## clean NiSi(010) (Pnma setting, b the shortest axis), surface Ni atom (bonded to 4 Si, and to N of the adsorbate; 0.2 Å above the adsorbate-free surface's top heavy atom) beside intact adsorbed NF3, coverage 0.89 × 10¹⁴ cm⁻²
r²SCAN+rVV10 results
remark: the thin slab distorts; the surface is metastable, as it has a lower form; at best metastable, as a reacted form is lower
minimum Ni–Si bond length: 2.25 angstrom
Ni-Si bond length (max): 2.36 angstrom
d(Ni–N_ads): 2.04 angstrom